crystal  space group  functional  remark  electron band mass [m0]
CuGaTeSe  Cc  LDA  doubtful: the gap is so narrow that the bands may be inverted  0.04
In3GaAl2As6  Pmm2, no. 25  mBEEF  -  0.06